DFT results

- tetragonal AgBHg₂Se₄ [I4̄, #82]: HSE06 enthalpy of formation -0.22 eV/atom
- Sr4Bi2O [I4/mmm], on the lattice of Ca4Bi2O: vdW-DF3-opt1 calculated bandgap energy 0.50 eV
- trigonal CdHg₃S₆Zn₂ [P3m1, #156]: Stillinger-Weber (force field) c44 26.06 GPa, isotropic Poisson ratio (VRH) 0.331, polycrystalline longitudinal sound velocity 4.405 km/s, transverse sound velocity vt of the polycrystalline aggregate 2.214 km/s, Debye temperature from elastic constants 259.3 K
- monoclinic AlTa [P2₁/m, #11]: LDA volume 16.0 A^3/atom
- rhombohedral KNbO3 [R3m], -2% biaxial strain in the (11-20) plane: GW (G0W0@HSE06) calculated bandgap energy 3.69 eV
- tetragonal HgMgTe₄Zn₂ [I4̄, #82]: PBEsol c13 36.71 GPa, c33 57.12 GPa, c44 23.61 GPa, isotropic Poisson ratio (VRH) 0.327, polycrystalline longitudinal sound velocity 3.391 km/s, transverse sound velocity vt of the polycrystalline aggregate 1.721 km/s
- MnFeInGa [Pmmm], -3% biaxial strain in the (010) plane: HSE06 magnetic moment per atom 1.67 μ_B/atom
- Ta2Pt2In [I4/mmm]: vdW-DF-cx (remark: doubtful: it includes the strain energy of another functional's geometry) enthalpy of formation -0.43 eV/atom
- orthorhombic BeTe₂Zn [Pmn2₁, #31]: AM05 CBM effective mass 0.39 m_e
- orthorhombic CrHfTi₂ [Immm, #71]: MS0 density of states within about 0.2 eV of the Fermi energy 1.025 states/eV per atom, mean Fermi speed 2.959 10⁵ m/s
- NbOsBi [F-43m], on the lattice of NbOsSb: HSE12 calculated minimum direct band gap 2.414 eV
- rhombohedral AgCl₆LiPb₂ [R3, #146]: SCAN CBM effective mass 1.41 m_e
- ZrTiSi2O8 [Immm]: PET-OMAD-S (machine-learned potential) volume 9.7 A^3/atom
- orthorhombic Cd₃Hg₂S₄Te [Imm2, #44], external pressure of 1 GPa: Stillinger-Weber (force field) (remark: without LO-TO splitting) highest phonon wavenumber at q = 0 (without LO–TO splitting) 379 cm-1
- cubic potassium hexafluorotantalate(V) [Fm3̄m, #225]: HSE06 enthalpy of formation -3.40 eV/atom
- La2P [I41/amd]: optB88-vdW density of states within about 0.2 eV of the Fermi energy 1.321 states/eV per atom
- trigonal Bi₄S₃Sb₂ [P3̄m1, #164]: r2SCAN+D3(BJ) (remark: without LO-TO splitting) highest phonon wavenumber at q = 0 (without LO–TO splitting) 224 cm-1
- tetragonal BaNi₄Si₄Sr₃ [I4mm, #107], external pressure of 3 GPa: r2SCAN+SOC calculated bandgap energy 0.00 eV
- tetragonal GeO₄Ti [I4̄m2, #119]: rigid-ion Morse (force field) volume 10.8 A^3/atom
- Ge2SSe3 [Cm], -3.6% biaxial strain in the (001) plane: r2SCAN+D3(BJ) frequency of the lowest Γ-point optical mode (negative values denote imaginary frequencies) 59.60 cm-1
- Ru2Si3 [P63/mmc]: PET-OMat-S (machine-learned potential) (remark: without LO-TO splitting) highest phonon wavenumber at q = 0 (without LO–TO splitting) 373 cm-1
- BaAl2Ge2O8 [P-3]: PET-OMat-S (machine-learned potential) B0 75 GPa
- monoclinic antimony sulfochloride [C2/m, #12]: r2SCAN+D3(BJ) volume 25.5 A^3/atom
- Co4Rh [I4/m]: SevenNet-l3i5 (machine-learned potential) Voigt–Reuss–Hill shear modulus 78.09 GPa, E_Hill 208.3 GPa, c11 293.9 GPa, c12 138.2 GPa, c13 192.3 GPa, c33 245.7 GPa